Simulation summary

According to DFT-LDA, the CaMgPt2Al(100) surface [I-4m2] (12.3 Å thin film) has an electron work function of 3.89 eV.
According to GGA-PBEsol, Zr6AlO [R-3] has an E_form of -0.81 eV per atom.
According to r²SCAN, a neutral I vacancy (V_I) (site 1 of 2) in NaIn2BiI6 [R3] (supercell size: 30 atoms, reference: pure elements) has a ΔEf of 2.06 eV.
At the rVV10 level, a neutral S vacancy (site 5 of 9) in Hf3Zr2S9Se [P3m1] (45-atom cell, from the pure elements) shows a ΔEf of 3.58 eV.
According to r2SCAN+rVV10, NiZrGeAs [P4/nmm] has an E_form of -0.77 eV per atom.
According to r²SCAN, Pb substituting for Mo in B2 MoW [Pm-3m] (25% Pb) has a D(E) averaged from about 0.4 eV below to about 0.4 eV above EF of 0.822 states/eV per atom.
At the r2SCAN+D3(BJ) level, a Sn-on-As substitution (Sn_As) in arsenic trioxide (As2O3) [C2] (1 of 12 replaced) shows a cell spin magnetic moment of 1 μB and a largest atomic spin magnetic moment of 0.124 μB.
According to WC, a slab cut parallel to the (010) plane of Ba3In2Bi4 (thickness: approx. 7 Å, indexing: ordered cell) has an ionisation energy of 3.45 eV.
At the SCAN+rVV10 level, a neutral S-on-Te antisite (site 3 of 3) in Cd5ZnS3Te3 [Cm] (36-atom cell) shows a calculated largest gap near EF of 0.878 eV and a calculated energy separation between the highest filled and lowest empty states of 0.878 eV.
At the r2SCAN+rVV10 level, a Mg-on-In substitution (Mg_In) (next to 6 Cu) in CoCuIn2 [P6/mmm] (1 of 18 replaced) shows a substitution energy of -0.06 eV.
At the r2SCAN+SOC level, the Rb2ReI6(111) surface [Fm-3m] (6.5 Å thin film) (remark: not the ground state) shows a largest atomic spin magnetic moment of 2.445 μB and a largest orbital moment magnitude on any atom of 0.093 μB.
According to GGA-PBEsol, the (11-20) surface of DyCuSi [P63/mmc] (4.1 Å film) has an electron work function of 3.82 eV.
At the GGA-PBEsol level, the SrCa5S6(010) surface [C2/m] (18.1 Å thin film) shows a calculated minimum direct energy gap of 1.806 eV.
At the GGA-PBEsol level, Ti4RhPd [P4/mmm] shows a lowest optical-branch frequency at the BZ center (negative for an imaginary mode) of 104.5 cm^-1.
At the DFT-LDA level, a S-on-Bi substitution (S_Bi) in Ba2ZnBi2 [C2/c] (1 of 12 replaced) shows a substitution energy of -1.23 eV.
According to GGA-PBEsol, a neutral Mg vacancy in CaMg6Y2 [P-31m] (54-atom cell) has a D(E) averaged from about 0.4 eV below to about 0.4 eV above EF of 0.848 states/eV per atom.
At the HSE06+D3(BJ) level, a two-dimensional (2D) nanosheet of Ni2PTe2 [P63/mmc] (1L nanosheet) shows a D(E) averaged from about 0.2 eV below to about 0.2 eV above EF of 0.368 states/eV per atom.
According to DFT-LDA, an Y-on-Mg substitution (Y_Mg) (12-fold site) in magnesium heptaboride (MgB7) [Imma] (1 of 4 replaced) (remark: doubtful: it includes the strain energy of another functional's geometry) has a substitution energy of 0.90 eV.
According to rMS-RPBEl, neutral interstitial Cs (Cs_i) in CsRbHgF6 [P3m1] (supercell size: 27 atoms, reference: pure elements) (remark: doubtful: it includes the strain energy of another functional's geometry) has a ΔEf of -1.06 eV.
According to r2SCAN+D3(BJ)-ATM, the (001) surface plane of barium indate (Ba2In2O5) [C2/m] (11.9 Å thin film) has an ionisation energy of 4.90 eV.
At the GGA-PBEsol level, the Pt2Cu3Al2(11-20) surface [R3m] (4.1 Å thin film) shows an electron work function of 4.76 eV.
According to GGA-PBEsol, HgMg2ZnTe4 [Pmm2] has a directionally averaged hole effective mass (harmonic mean) of 0.253 m0, an isotropic shear modulus μ (Hill approximation) of 14.24 GPa, a VRH-averaged elastic modulus E of 38.27 GPa, a highest zone-center phonon frequency of the computed cell of 262.9 cm^-1, a HgZn3Te4–HgMg3Te4 mixing energy (Pmm2 endmembers as reference) of 9.576 meV atom⁻¹ and a Hill-averaged Poisson ratio of 0.343.
At the GGA-PBEsol level, a neutral Fe-on-S antisite in RbFeS2O8 [P-3] (36-atom cell, from the pure elements) (remark: not the ground state) shows a ΔEf of 3.03 eV.
According to optB88-vdW, a two-dimensional (2D) nanosheet of NbSn2S4Se2 [C2/m] (1L nanosheet) (remark: doubtful: it includes the strain energy of another functional's geometry) has an E_form of -0.46 eV per atom.
At the HSE12s+SOC level, a slab cut parallel to the (0001) plane of InSn3 (thickness ≈ 11 Å, Pb substituted for the outermost In) (remark: doubtful: this k-mesh is coarse for a metal) shows an electron work function of 4.05 eV.
At the HSE level, the (11-20) surface of LuTlS2 [R-3m] (5.8 Å film) shows a nearest-neighbor distance averaged over all atoms of 2.746 Å, a slab thickness d between the centres of the outermost atoms of 4.351 Å and a shortest interatomic contact of 2.544 Å.
According to r2SCAN+D3(BJ), a neutral Pd vacancy (V_Pd) in Ca2Pt3PdAl4 [P-4m2] (40-site supercell) has a D(E) averaged from about 0.4 eV below to about 0.4 eV above EF of 0.421 states/eV per atom.
At the r²SCAN level, Au2AgCuIn [R3m] shows an E_form of 0.07 eV per atom.
At the optB86b-vdW level, Yb4Rh7Sb6 [Im-3m] shows a D(E) averaged from about 0.4 eV below to about 0.4 eV above EF of 0.400 states/eV per atom.
At the r²SCAN level, the CoPt2Ni(110) surface [Pmm2] (6.5 Å thin film) shows a D(E) averaged from about 0.2 eV below to about 0.2 eV above EF of 0.839 states/eV per atom and a largest atomic spin magnetic moment of 2.212 μB.
At the HSE level, the InAl4Sb5(100) surface [I-4m2] (8.8 Å thin film) shows a nearest-neighbor distance averaged over all atoms of 2.673 Å, a slab thickness d between the centres of the outermost atoms of 7.314 Å and a shortest interatomic contact of 2.640 Å.
At the r²SCAN level, the Ti3Zn2Ga(110) surface [P4/mmm] (7.9 Å thin film) shows an electron work function of 4.04 eV.